the product complex of the gas-phase ligand exchange TaBr5 + GeH4 → TaHBr4 + GeH3Br (singlet) was studied in ωB97X-D3(BJ), where its entropy change from the isolated reactants at 298 K and 1 bar equals -132.9 J/(mol K) and its q_Hirshfeld (first reactant fragment) equals -0.11 e.

the product complex of the gas-phase protolysis NbCp(CO)4 + CH3OH → Nb(CH3O)(CO)4 + CpH (singlet state) was studied in ωB97X-D3(BJ), where its entropy change from the isolated reactants at 298 K and 1 bar equals -163.6 J/(mol K) and its q_Hirshfeld (first reactant fragment) equals 0.28 e.

the reactant complex (RC) of CoCl2 + (CH3)2NNH2 → Co(CH3N(CH3)NH)Cl + HCl, a gas-phase protolysis (spin multiplicity 4) was studied in ωB97X-D3(BJ), where its entropy change from the isolated reactants at 298 K and 1 bar equals -149.0 J/(mol K), its q_Hirshfeld (first reactant fragment) equals -0.26 e and its net spin population on the first reactant fragment equals 2.91.

the gas-phase RuCl4 + CH3 abstraction product complex before separation into RuCl3 and CH3Cl (doublet state) was studied in ωB97X-D3(BJ) (remark: a ground state's spin is unsure), where its entropy change from the isolated reactants at 298 K and 1 bar equals -120.9 J/(mol K).

the prereaction complex for WF6(g) + Si(NH2)(OSiH3)3(g) → W(NH2)F5(g) + SiF(OSiH3)3(g) (singlet; second reactant: a molecular model of an amino group on oxide; surface modeled: silicon oxynitride) was studied in ωB97X-D3(BJ), where its entropy change from the isolated reactants at 298 K and 1 bar equals -197.4 J/(mol K) and its q_Hirshfeld (first reactant fragment) equals -0.18 e.

the reactant complex of the gas-phase protolysis Sc(Me-amd)3 + CH3OH → Sc(Me-amd)2(CH3O) + HMe-amd (singlet; HMe-amd: N,N'-dimethylacetamidine, Me-amd: N,N'-dimethylacetamidinate) was studied in ωB97X-D3(BJ), where its entropy change from the isolated reactants at 298 K and 1 bar equals -178.2 J/(mol K) and its q_Hirshfeld (first reactant fragment) equals -0.09 e.

Within ωB97X-D3(BJ), the product complex of the gas-phase protolysis PtF6 + CH3OH → Pt(CH3O)F5 + HF (triplet) is found to have an entropy change from the isolated reactants at 298 K and 1 bar of -115.3 J/(mol K), a q_Hirshfeld (first reactant fragment) of -0.43 e and a net spin population on the first reactant fragment of 1.07.

Within ωB97X-D3(BJ), the reactant complex of the gas-phase protolysis SnCl2 + H2O2 → Sn(OOH)Cl + HCl (singlet) is found to have an entropy change from the isolated reactants at 298 K and 1 bar of -150.4 J/(mol K) and a q_Hirshfeld (first reactant fragment) of -0.10 e.